At the ωB97M-V//ωB97X-D3(BJ) level, the gas-phase proton-transfer reaction TiCl4 + N2H4 → Ti(NH2NH)Cl3 + HCl (remark: this method missed its lab check on activation energies) shows an activation enthalpy at 298 K (from separated reactants, singlet path) of 10.2 kJ/mol.
At the ωB97M-V//PBE0-D3(BJ) level, the gas-phase reaction SiH3(NSi2H6) + HF → SiH3F + disilazane (NSi2H6: disilylamido) (remark: not checked against measurements; the barrier from the reactants' complex may be much higher) shows an activation enthalpy at 298 K (one step, from separated reactants) of 55.9 kJ/mol, a Gibbs energy of activation at 298 K and 1 bar (one step, from separated reactants) of 98 kJ/mol, a Gibbs energy of activation at 500 K and 1 bar (one step, from separated reactants) of 127 kJ/mol and a Gibbs energy of activation at 700 K and 1 bar (one step, from separated reactants) of 156 kJ/mol.
According to PW6B95-D3(BJ)//ωB97X-D3(BJ), the ligand-exchange pathway from WO2Cl2 + Si2H6 to WH(O)2Cl + SiH3SiH2Cl in the gas phase (remark: not checked against measurements) has an activation enthalpy at 298 K (from separated reactants, singlet path) of 92.7 kJ/mol.
At the CCSD(T)//PBE0-D3(BJ) level, the gas-phase reaction Nb(NtBu)(NMe2)3 → Nb(NtBu)H(NMe2)2 + MeN=CH2 (remark: not checked against measurements; the saddle lies below the separated products) shows an activation enthalpy at 298 K (one step) of 171.7 kJ/mol.
According to r2SCAN-D4//ωB97X-D3(BJ), the gas-phase reaction Ru(C2H5)Cp(CO) + B(OH)(OSiH3)2 → RuH(OB(OSiH3)2)(C2H5)Cp(CO) (second reactant: a molecular model of boron's hydroxyl; surface modeled: silica) (remark: not checked against measurements) has an activation enthalpy at 298 K (from separated reactants, singlet path) of 58.1 kJ/mol.
At the CCSD(T)//ωB97X-D3(BJ) level, the ligand-exchange pathway from TiF4 + SiH2I2 to TiF3I + SiH2FI in the gas phase (remark: not checked against measurements; its basis overbinds saddles with such heavy atoms, so the barrier is probably too low) shows an activation enthalpy at 298 K (from separated reactants, singlet path) of 60.0 kJ/mol.
At the PW6B95-D3(BJ)//ωB97X-D3(BJ) level, the gas-phase silylation Ru(Me-amd)2(CO)2 + SiH4 → Ru(Me-amd)(SiH3)(CO)2 + HMe-amd (HMe-amd: N,N'-dimethylacetamidine, Me-amd: N,N'-dimethylacetamidinate) (remark: not checked against measurements) shows an activation enthalpy at 298 K (from separated reactants, singlet path) of 55.2 kJ/mol.
At the ωB97M-V//PBE0-D3(BJ) level, the gas-phase reaction Si2Cl6 → SiCl4 + SiCl2 (remark: this method missed its lab check on main-group barriers) shows an activation enthalpy at 298 K (one step) of 185.7 kJ/mol.